Simulation summary

Sn3Si2C3 in No. 42, cell parameters taken from Ge3Si2C3; WC; density of states within about 0.2 eV of the Fermi level 0.095 states/eV per atom
AlSi in No. 11; LDA; density of states within about 0.2 eV of the Fermi level 0.323 states/eV per atom; mean Fermi velocity 11.21 10⁵ m/s
TaIr2Cu in I4/mmm, +1.6% biaxial strain in the (001) plane, other dimensions held; BLYP; density of states within about 0.2 eV of the Fermi level 0.514 states/eV per atom; mean Fermi velocity 5.287 10⁵ m/s; energy relative to the unstrained cell 10.60 meV/atom; mean in-plane stress, positive in tension 6.794 GPa
PtAu in No. 166; HISS; density of states within about 0.2 eV of the Fermi level 0.340 states/eV per atom; mean Fermi velocity 10.35 10⁵ m/s
Hf2TaNbC4 in Cmmm; r2SCAN; density of states within about 0.2 eV of the Fermi level 0.270 states/eV per atom
YRu in Pm-3m; WC; density of states within about 0.2 eV of the Fermi level 0.970 states/eV per atom; mean Fermi velocity 5.119 10⁵ m/s; Drude plasma energy (mean over directions) 6.874 eV; resistivity times mean free path, ρλ (mean over directions) 7.601 10⁻¹⁶ Ω m²
Y3LiCu2 in No. 123, cell parameters taken from Y3PdCu2; PBEsol; density of states within about 0.2 eV of the Fermi level 0.701 states/eV per atom; Drude plasma energy (mean over directions) 4.340 eV; Drude plasma energy (in the basal plane) 4.663 eV; Drude plasma energy (along c) 3.608 eV; resistivity times mean free path, ρλ (mean over directions) 12.59 10⁻¹⁶ Ω m²; resistivity times mean free path, ρλ (in the basal plane) 11.16 10⁻¹⁶ Ω m²
Ta3Al5 in Cmmm; HSE06; density of states within about 0.2 eV of the Fermi level 0.374 states/eV per atom